Al3Sc [Pm-3m], L12 structure, in compression along [111], other stresses relaxed / r2SCAN / true compressive stress (at 12% compressive strain) 30.8 GPa